First-principles data

When the (110) surface of AgCu2AsS4 (I-42m, no. 121) (AgAsS2-terminated, with S beneath, from the bulk band edges) is calculated with HSE06, the electron affinity χ is 5.0 eV.

When the (010) surface of Cu2CdSnTe3S (Cm, no. 8) (Cu-terminated, with 2 Te beneath, from the bulk band edges) is calculated with r²SCAN+rVV10, the electron affinity χ is 5.1 eV.

We ran r²SCAN with HSE06 band edges on a Cl(S) center in ternary skutterudite Ge3Ir2S3 (R-3, no. 148) (18f position, fractional coordinates 0.03, 0.19, 0.83, synthesis conditions most favouring the defect) and found that its formation energy ΔEf with the Fermi level at the center of the bandgap is 1.54 eV.

When a V(O) center in Ge2SiO6 (C2/c, no. 15) (Wyck. 8f, x/a = 0.25, y/b = 0.05, z/c = 0.71) is calculated with DD-RSH-CAM (remark: further charges may be stable), the trap level Et − Ev (+2/0) is 3.58 eV and the trap depth Ec − Et (+2/0) is 5.45 eV.

When the (001) surface of SrCuScTe2S (Cmcm, no. 63) (terminated by a half layer of SrCuS, with Te beneath) is calculated with r2SCAN, the Sr surface-atom displacement along the outward normal, referenced to the slab center is -0.40 Å, the S surface-atom displacement along the outward normal, referenced to the slab center is -0.06 Å and the Cu surface-atom displacement along the outward normal, referenced to the slab center is -0.35 Å.

We ran r2SCAN on the (10-1) surface of HgCd5O6 (C2/m, no. 12) (HgCd5O6-terminated, with HgCd5O6 beneath) and found that its O surface-atom displacement along the outward normal, referenced to the slab center is 0.03 Å, its Cd surface-atom displacement along the outward normal, referenced to the slab center is -0.01 Å and its Hg surface-atom displacement along the outward normal, referenced to the slab center is 0.15 Å.

We ran HSE06 on N on S's site in AgTaS3 (Cmcm) (site 8f at 0 0.33 0.57) and found that its trap level Et − Ev (+1/0) is 0.36 eV and its trap depth Ec − Et (+1/0) is 0.03 eV.

When a Mg(Nd) center in Nd(IO3)3 (neodymium iodate) (P2_1/c, no. 14) is calculated with r²SCAN with HSE06 band edges (remark: further charges may be stable), the number of unpaired electrons outside 4f shells in charge state +2 is 1, the number of unpaired electrons outside 4f shells in charge state +1 is 0.00 and the number of unpaired electrons outside 4f shells in charge state -1 is 0.00.